crystal	symmetry	system	method	average volume per atom [A^3/atom]
HgCuAs	No. 129	under 1.5 GPa	DFT (PBEsol)	17
NaBiF2Cl2	No. 99	-	PBE+D3	18